| Compound | System | Method | Remark | Result |
|---|---|---|---|---|
| glassy GeSe | reaction Ge-Se + HF → Ge-F + H-Se of one molecule with one Ge-Se bond, for one 2.55 Å Ge–Se bond chosen for its low-energy transition state, attacked Ge coordinated by 2 Se, leaving Se by 2 Ge, Ge–Se–Ge angle 107° | PBE0-D3(BJ) on r²SCAN+rVV10 geometries | the same calculation in r2SCAN+rVV10 missed its lab check on reaction energies; a learned potential made the glass; the attacked bond doesn't fully break | reaction energy ΔE referenced to the isolated molecule and the bare glass, negative if favorable -0.02 eV |
| reaction HfCp2Cl2* + Si* → HfCp2Cl* + SiCl* on Si-terminated HfSi(210) (axes b < c < a) | - | rev-vdW-DF2 | this method puts whole depositions too far uphill | surface reaction energy ΔE, each adsorbate in its own cell 0.49 eV |
| the reaction N2O* → NO* + N* on Ru(0001) precovered with 9.8 CO per nm² | 1.02 nm² cell | RPBE//rev-vdW-DF2 | not checked against measurements | surface reaction energy ΔE, each adsorbate in its own cell -1.19 eV |
| the reaction Al(CH3)* + H* → Al* + CH4* on Al/Ru-terminated RuAl(110) | - | rev-vdW-DF2 | this method puts whole depositions too far uphill | surface reaction energy ΔE, each adsorbate in its own cell 0.52 eV |
| splitting of surface-bound HI into hydrogen and iodine adatoms on the (111) face of iridium already carrying 2.9 PF3 per square nanometer | A = 1.03 nm² | optB88-vdW//rev-vdW-DF2 | not checked against measurements | surface reaction energy ΔE, each adsorbate in its own cell -1.56 eV |
| Si0.5Ge0.5(100)(2×1) with two H per dimer (one on each atom) | etch step (*Si)SiH3 → *SiH + SiH2(g) (SiH2 leaving; once the site has reacted with 2 H2), reacting Si with initial Si–H 1.48, 1.49, 1.49 Å and Si–Si 2.35 Å, 1.48 Å and 2.35 Å bonds cleaved, 1.22 nm² supercell | r²SCAN+rVV10 | this method missed its lab check on desorption; may include the relief of strain in an etched pit; one random arrangement of the alloy | reaction energy to separated products 2.84 eV |
| splitting of CH2CCCCH* into CH2CCC* + CH* on the mixed cobalt/silicon-terminated CoSi2(110) surface | - | r²SCAN+rVV10//rev-vdW-DF2 | not checked against measurements | surface reaction energy ΔE, each adsorbate in its own cell 0.05 eV |
| reaction Ni(tmeda)(CH3)Cl* → Ni(tmeda)Cl* + CH3* on Al-terminated Ni2Al3(10-11) | tmeda: tetramethylethylenediamine | rev-vdW-DF2 | this method puts whole depositions too far uphill; a bond is so stretched that an adsorbate may be little more than its pieces | surface reaction energy ΔE, each adsorbate in its own cell -0.82 eV |